At the rigid-ion Morse (force field) level, SnGeO4 in Pnc2 (+3% (001) biaxial strain) shows an elastic strain energy of 26.81 meV atom⁻¹ and a mean in-plane normal stress in the tension-positive convention of 13.09 GPa.